DFT results

RPBE on r2SCAN geometries gives Mn dissolved in OsAl (No. 221) (Δμ_i ≤ 0 and vacancy E_f ≥ 0 as the only bounds on the rich limits, no limits from other compounds) (remark: the same calculation in r2SCAN missed its lab check) a Q (V_Al mechanism, equilibrium, Os-rich, from the most stable site) of 6.59 eV and an activation energy for Al-vacancy-mediated diffusion at equilibrium under Al-rich conditions, referenced to the most stable site of 8.57 eV. RPBE on r2SCAN geometries predicts that dissolved Sb in NiAl (Pm-3m) (rich limits set by the pure elements or spontaneous vacancies, ignoring other compounds) (remark: the same calculation in r2SCAN missed its lab check; this route is in doubt) has a Q (V_Al mechanism, equilibrium, Ni-rich, from the most stable site) of 2.18 eV and an activation energy for Al-vacancy-mediated diffusion at equilibrium under Al-rich conditions, referenced to the most stable site of 3.22 eV. optB86b-vdW on r2SCAN geometries predicts that W dissolved in PtAl2 (No. 225) (Δμ_i ≤ 0 and vacancy E_f ≥ 0 as the only bounds on the rich limits, no limits from other compounds) (remark: the same calculation in r2SCAN missed its lab check) has a Q (V_Al mechanism, equilibrium, Pt-rich, from the most stable site) of 2.55 eV and an activation energy for Al-vacancy-mediated diffusion at equilibrium under Al-rich conditions, referenced to the most stable site of 4.43 eV. PBEsol on r2SCAN geometries gives La dissolved in AuAl2 (No. 225) (Δμ_i ≤ 0 and vacancy E_f ≥ 0 as the only bounds on the rich limits, no limits from other compounds) (remark: the same calculation in r2SCAN missed its lab check; this route is in doubt) a Q (V_Al mechanism, equilibrium, Au-rich, from the most stable site) of 0.70 eV and an activation energy for Al-vacancy-mediated diffusion at equilibrium under Al-rich conditions, referenced to the most stable site of 1.38 eV.